First-principles data

According to MACE-MPA-0 (machine-learned potential), an I atom occupying a S lattice site (next to 4 Cd) in ordered Cd₀.₅Hg₀.₅S (P3m1, No. 156) (sublattice concentration 1/16) has an energy of substitution of 0.47 eV.

According to PBEsol+DMFT, Mn₃Sr₂As₂O₂ (C2/m, No. 12) has a largest lasting magnetic moment of any d shell in the paramagnetic regime of 4.627 Bohr magnetons and a max. instantaneous d moment of 4.664 Bohr magnetons.